Computed values

When an O atom (neighbours Ga at 1.79 Å (which has 4 O), Ga at 1.79 Å (4 O); 2.98 Å from the defect) at an O vacancy (charge +2; the missing O was bonded to 2 In and 2 Zn; nearest metals Zn at 2.3 Å, Zn at 3.1 Å, In at 3.1 Å and In at 3.2 Å) in amorphous InGaZnO4 of low density (5.24 g/cm³) (1 eV broadening, energy scale calibrated to ZnO's measured peak) is calculated with LAK with a full core hole on r2SCAN geometries (remark: not checked against measurements; a learned potential made the glass), the O K-edge XANES peak height (absolute cross section, peak 1 of 4) is 1.02 Mb, the O K-edge XANES peak height (absolute cross section, 2nd of 4 peaks) is 0.79 Mb, the maximum cross-section of the 3rd of 4 peaks in the O K-edge absorption spectrum is 0.43 Mb and the O K-edge absorption cross section at the 4th of 4 peaks is 0.44 Mb.
We ran r2SCAN with a full core hole on an O atom (neighbours Zn at 1.96 Å (which has 4 O), Zn at 1.98 Å (4 O), Zn at 2.02 Å (4 O), Zn at 2.07 Å (5 O)) in amorphous indium gallium zinc oxide with an atomic ratio of In:Ga:Zn = 1:1:4 (defect-free, quenched sample 4, 1 eV broadening, energy scale calibrated to ZnO's measured peak) (remark: not checked against measurements; a learned potential made the glass) and found that its O K-edge XANES peak height (absolute cross section, peak 1 of 4) is 1.07 Mb, its O K-edge XANES peak height (absolute cross section, 2nd of 4 peaks) is 0.81 Mb, its maximum cross-section of the 3rd of 4 peaks in the O K-edge absorption spectrum is 0.62 Mb and its O K-edge absorption cross section at the 4th of 4 peaks is 0.38 Mb.
We ran r2SCAN with half a core hole on an O atom (neighbours Ga at 1.91 Å (which has 5 O), Zn at 1.92 Å (4 O), In at 2.09 Å (6 O), Zn at 2.43 Å (5 O)) in amorphous indium gallium zinc oxide with an atomic ratio of In:Ga:Zn = 1:1:2 (defect-free, quenched sample 3, 1 eV broadening, energy scale calibrated to ZnO's measured peak) (remark: not checked against measurements; a learned potential made the glass) and found that its O K-edge XANES peak height (absolute cross section, peak 1 of 4) is 0.82 Mb, its O K-edge XANES peak height (absolute cross section, 2nd of 4 peaks) is 0.73 Mb, its maximum cross-section of the 3rd of 4 peaks in the O K-edge absorption spectrum is 1.15 Mb and its O K-edge absorption cross section at the 4th of 4 peaks is 0.43 Mb.
When an O atom (neighbours Zn at 1.93 Å (which has 4 O), Zn at 2.02 Å (4 O), In at 2.06 Å (5 O)) in amorphous indium gallium zinc oxide with an atomic ratio of In:Ga:Zn = 4:2:3 (defect-free, quenched sample 1, 1 eV broadening, energy scale calibrated to ZnO's measured peak) is calculated with r2SCAN with a full core hole (remark: not checked against measurements; a learned potential made the glass), the O K-edge XANES peak height (absolute cross section, peak 1 of 3) is 1.00 Mb, the O K-edge XANES peak height (absolute cross section, 2nd of 3 peaks) is 0.57 Mb and the maximum cross-section of the 3rd of 3 peaks in the O K-edge absorption spectrum is 0.42 Mb.
When an O atom (of a hydroxyl; neighbours In at 2.19 Å (which has 5 O), In at 2.25 Å (5 O), In at 2.54 Å (6 O); H at 0.978 Å; 0.98 Å from the defect) at interstitial H (charge +1; as a hydroxyl; nearest metals In at 2.6 Å, In at 2.6 Å, In at 2.6 Å, In at 3.1 Å and In at 3.5 Å) in amorphous In2O3 (1 eV broadening, energy scale calibrated to ZnO's measured peak) is calculated with r2SCAN with a full core hole (remark: not checked against measurements; a learned potential made the glass), the O K-edge XANES peak height (absolute cross section, peak 1 of 2) is 1.58 Mb and the O K-edge XANES peak height (absolute cross section, 2nd of 2 peaks) is 0.83 Mb.
We ran r2SCAN with a full core hole on an O atom (of a hydroxyl; neighbours Zn at 2.03 Å (which has 5 O), Zn at 2.10 Å (4 O), In at 2.23 Å (5 O); H at 0.976 Å; 0.98 Å from the defect) at interstitial H (charge +1; as a hydroxyl; nearest metals Zn at 2.5 Å, Zn at 2.6 Å, In at 2.8 Å, Zn at 2.9 Å and Zn at 3.0 Å) in amorphous indium gallium zinc oxide with an atomic ratio of In:Ga:Zn = 2:1:2 (1 eV broadening, energy scale calibrated to ZnO's measured peak) (remark: not checked against measurements; a learned potential made the glass) and found that its O K-edge XANES peak height (absolute cross section, peak 1 of 3) is 1.32 Mb, its O K-edge XANES peak height (absolute cross section, 2nd of 3 peaks) is 1.16 Mb and its maximum cross-section of the 3rd of 3 peaks in the O K-edge absorption spectrum is 0.38 Mb.
We ran r2SCAN with a full core hole on an O atom (neighbours Ga at 1.82 Å (which has 4 O), Zn at 2.04 Å (5 O), In at 2.20 Å (6 O)) in amorphous indium gallium zinc oxide with an atomic ratio of In:Ga:Zn = 2:2:1 (defect-free, quenched sample 1, 1 eV broadening, energy scale calibrated to ZnO's measured peak) (remark: not checked against measurements; a learned potential made the glass) and found that its O K-edge XANES peak height (absolute cross section, peak 1 of 2) is 1.18 Mb and its O K-edge XANES peak height (absolute cross section, 2nd of 2 peaks) is 0.93 Mb.
We ran LAK with a full core hole on r2SCAN geometries on an O atom (neighbours Zn at 1.90 Å (which has 4 O), In at 2.09 Å (6 O), In at 2.15 Å (7 O)) in amorphous In-Ga-Zn oxide (In:Ga:Zn = 2:1:1) (defect-free, quenched sample 2, 1 eV broadening, energy scale calibrated to ZnO's measured peak) (remark: not checked against measurements; a learned potential made the glass) and found that its O K-edge XANES peak height (absolute cross section, peak 1 of 5) is 0.82 Mb, its O K-edge XANES peak height (absolute cross section, 2nd of 5 peaks) is 0.82 Mb, its maximum cross-section of the 3rd of 5 peaks in the O K-edge absorption spectrum is 0.81 Mb, its O K-edge absorption cross section at the 4th of 5 peaks is 0.36 Mb and its O K-edge absorption cross section at the 5th of 5 peaks is 0.34 Mb.
When an O atom (neighbours Ga at 1.82 Å (which has 4 O), Zn at 2.03 Å (4 O), In at 2.13 Å (5 O), Zn at 2.37 Å (5 O)) in amorphous indium gallium zinc oxide with an atomic ratio of In:Ga:Zn = 1:3:2 (defect-free, quenched sample 4, rearranged to a lower form, 1 eV broadening, energy scale calibrated to ZnO's measured peak) is calculated with r2SCAN with half a core hole (remark: not checked against measurements; a learned potential made the glass), the O K-edge XANES peak height (absolute cross section, peak 1 of 2) is 1.03 Mb and the O K-edge XANES peak height (absolute cross section, 2nd of 2 peaks) is 1.13 Mb.
When an O atom (neighbours In at 2.06 Å (which has 5 O), In at 2.07 Å (6 O), In at 2.10 Å (6 O)) in amorphous ternary oxide containing indium and gallium in a mole ratio of 3 to 1 (defect-free, quenched sample 4, 1 eV broadening, energy scale calibrated to ZnO's measured peak) is calculated with r2SCAN with a full core hole (remark: not checked against measurements; a learned potential made the glass), the O K-edge XANES peak height (absolute cross section, peak 1 of 2) is 1.03 Mb and the O K-edge XANES peak height (absolute cross section, 2nd of 2 peaks) is 0.92 Mb.
When an O atom (of a hydroxyl; neighbours Ga at 2.04 Å (which has 5 O), In at 2.09 Å (6 O); H at 0.982 Å; 0.98 Å from the defect) at interstitial H (charge +1; as a hydroxyl; nearest metals In at 2.7 Å, Ga at 2.7 Å, In at 2.7 Å, Ga at 2.8 Å and In at 2.9 Å) in amorphous ternary oxide containing indium and gallium in a mole ratio of 1 to 1 (1 eV broadening, energy scale calibrated to ZnO's measured peak) is calculated with LAK with a full core hole on r2SCAN geometries (remark: not checked against measurements; a learned potential made the glass; includes a lasting rearrangement of the glass), the O K-edge XANES peak height (absolute cross section, peak 1 of 2) is 0.97 Mb and the O K-edge XANES peak height (absolute cross section, 2nd of 2 peaks) is 1.19 Mb.
When an O atom (neighbours Ga at 1.81 Å (which has 3 O), Ga at 1.89 Å (4 O), Ga at 1.97 Å (6 O); 2.83 Å from the defect) at an O vacancy (charge 0; the missing O was bonded to 3 Ga; nearest metals Ga at 1.3 Å, Ga at 1.8 Å, Ga at 1.9 Å, Ga at 3.2 Å and Ga at 3.4 Å) in amorphous Ga2O3 (1 eV broadening, energy scale calibrated to ZnO's measured peak) is calculated with r2SCAN with half a core hole (remark: not checked against measurements; a learned potential made the glass; includes a lasting rearrangement of the glass), the O K-edge XANES peak height (absolute cross section, peak 1 of 4) is 0.92 Mb, the O K-edge XANES peak height (absolute cross section, 2nd of 4 peaks) is 1.13 Mb, the maximum cross-section of the 3rd of 4 peaks in the O K-edge absorption spectrum is 0.80 Mb and the O K-edge absorption cross section at the 4th of 4 peaks is 0.46 Mb.
When an O atom (neighbours Ga at 1.88 Å (which has 4 O), Zn at 2.02 Å (4 O), In at 2.15 Å (6 O), Zn at 2.19 Å (5 O)) in amorphous indium gallium zinc oxide with an atomic ratio of In:Ga:Zn = 5:1:6 (defect-free, quenched sample 2, 1 eV broadening, energy scale calibrated to ZnO's measured peak) is calculated with r2SCAN with half a core hole (remark: not checked against measurements; a learned potential made the glass), the O K-edge XANES peak height (absolute cross section, peak 1 of 2) is 1.30 Mb and the O K-edge XANES peak height (absolute cross section, 2nd of 2 peaks) is 1.06 Mb.
We ran LAK with a full core hole on r2SCAN geometries on an O atom (neighbours Ga at 1.78 Å (which has 4 O), Zn at 1.91 Å (4 O), In at 2.08 Å (6 O)) in amorphous indium gallium zinc oxide with an atomic ratio of In:Ga:Zn = 1:3:6 (defect-free, quenched sample 2, 1 eV broadening, energy scale calibrated to ZnO's measured peak) (remark: not checked against measurements; a learned potential made the glass) and found that its O K-edge XANES peak height (absolute cross section, peak 1 of 3) is 0.86 Mb, its O K-edge XANES peak height (absolute cross section, 2nd of 3 peaks) is 0.78 Mb and its maximum cross-section of the 3rd of 3 peaks in the O K-edge absorption spectrum is 0.55 Mb.
We ran LAK with a full core hole on r2SCAN geometries on an O atom (of a hydroxyl; neighbours Zn at 2.02 Å (which has 5 O), Zn at 2.19 Å (4 O), In at 2.21 Å (5 O); H at 0.978 Å; 0.98 Å from the defect) at interstitial H (charge +1; as a hydroxyl; nearest metals Zn at 2.3 Å, Ga at 2.5 Å, In at 2.7 Å, Zn at 2.8 Å and Ga at 3.0 Å) in amorphous indium gallium zinc oxide with an atomic ratio of In:Ga:Zn = 1:2:1 (1 eV broadening, energy scale calibrated to ZnO's measured peak) (remark: not checked against measurements; a learned potential made the glass; includes a lasting rearrangement of the glass) and found that its O K-edge XANES peak height (absolute cross section, peak 1 of 2) is 1.19 Mb and its O K-edge XANES peak height (absolute cross section, 2nd of 2 peaks) is 0.47 Mb.
We ran LAK with a full core hole on r2SCAN geometries on an O atom (neighbours Zn at 2.04 Å (which has 4 O), Zn at 2.04 Å (5 O), In at 2.14 Å (6 O), In at 2.16 Å (6 O)) in amorphous ternary oxide containing indium and zinc in a mole ratio of 1 to 3 (defect-free, quenched sample 3, 1 eV broadening, energy scale calibrated to ZnO's measured peak) (remark: not checked against measurements; a learned potential made the glass) and found that its O K-edge peak absorption cross section (single peak) is 0.98 Mb.